{"formula": "gaseous ZrCl2", "case": "name: zirconium dichloride", "xc": "PBE0-D3(BJ)//ωB97X-D3(BJ)", "remark": "not a one-electron transition, so may not be a spectrum's first strong band", "vertical ionization energy [eV]": 7.54}